Calculated properties

breithauptite (nickel monoantimonide) [P63/mmc] | r2SCAN, quasi-harmonic to first order | average linear CTE at 300 K (r2SCAN) 13.1 10⁻⁶/K | mean linear CTE (300–1000 K, r2SCAN) 13.8 10⁻⁶/K | r2SCAN-calculated mean Grüneisen constant at 300 K 2.04 | constant-volume thermal pressure coefficient at 300 K from the r2SCAN functional 4.75 MPa/K
ZnTi5N6 [C2/m] | r2SCAN, quasi-harmonic to first order | average linear CTE at 300 K (r2SCAN) 8.8 10⁻⁶/K | mean linear CTE (300–1000 K, r2SCAN) 10.5 10⁻⁶/K | r2SCAN-calculated mean Grüneisen constant at 300 K 2.17 | constant-volume thermal pressure coefficient at 300 K from the r2SCAN functional 7.16 MPa/K
Mn2Fe3Al4 [I4/mmm] | r2SCAN, quasi-harmonic to first order | average linear CTE at 300 K (r2SCAN) 11.6 10⁻⁶/K | mean linear CTE (300–1000 K, r2SCAN) 12.7 10⁻⁶/K | r2SCAN-calculated mean Grüneisen constant at 300 K 1.41 | constant-volume thermal pressure coefficient at 300 K from the r2SCAN functional 4.03 MPa/K
BaLaGa3O7 [Cmm2] | r2SCAN, quasi-harmonic to first order | average linear CTE at 300 K (r2SCAN) 7.3 10⁻⁶/K | mean linear CTE (300–1000 K, r2SCAN) 8.4 10⁻⁶/K | r2SCAN-calculated mean Grüneisen constant at 300 K 1.04 | constant-volume thermal pressure coefficient at 300 K from the r2SCAN functional 2.25 MPa/K